compound  system  functional  remark  result
O vacancy with added NH near the interface of amorphous SiO2 on β-Ga2O3(-201)  β-Ga2O3, 1.0 Å from interface 1  HISS  one site in one model; the passivant doesn't stay bonded at the defect; includes a wider rearrangement of the stack; an unsure charge correction; not checked against measurements  binding energy (positive if bound) relative to a free NH radical (Fermi level at the VBM of β-Ga2O3) 11.73 eV
regular Si-Si bond with added NH near the interface of SiO2 on relaxed Si0.25Ge0.75(001)  z = 0.7 Å into Si0.25Ge0.75, with z = 0 at interface 2  r2SCAN  one site in one model; a lower structure may be missing; not checked against measurements  binding energy (positive if bound) relative to a free NH radical, charge 0 before and after 4.85 eV; binding energy relative to the gas-phase NH radical (positive when bound), Fermi energy at the VBM of Si0.25Ge0.75 4.85 eV; binding energy (positive if bound) relative to a free NH radical, Fermi level at mid-gap of Si0.25Ge0.75 4.85 eV; E_b (positive = bound) vs. free NH radical, E_F = E_CBM of Si0.25Ge0.75 4.85 eV
regular Si-Si bond with added NH near the interface of Si4O5N2 on Si(001)  0.1 Å from interface 2 on the amorphous Si4O5N2 side  HISS  one site in one model; a lower state of another sort isn't counted; a lower structure may be missing; the passivant doesn't stay bonded at the defect; the defect moves or rebonds away from this site; not checked against measurements  binding energy (positive if bound) relative to a free NH radical, charge 0 before and after 4.81 eV; E_b(NH) relative to the isolated NH radical, E_b > 0 if bound, E_F = E_V of Si 4.81 eV; E_bind (gas-phase NH radical reference, >0 = bound), E_F at midgap of Si 4.81 eV; NH binding energy vs. the free radical, positive when bound, E_F at the Si CBM 4.81 eV
O vacancy with added NH near the interface of amorphous SiO2 on amorphous InGaZnO4  2.2 Å from interface 1 on the amorphous InGaZnO4 side  HISS  one site in one model; a lower structure may be missing; the passivant doesn't stay bonded at the defect; a nearby site is lower; a lower state of another sort isn't counted; includes a wider rearrangement of the stack; an unsure charge correction; not checked against measurements  binding energy E_B relative to the NH radical in vacuum (electron chemical potential at the VBM of amorphous InGaZnO4, positive means bound) 10.51 eV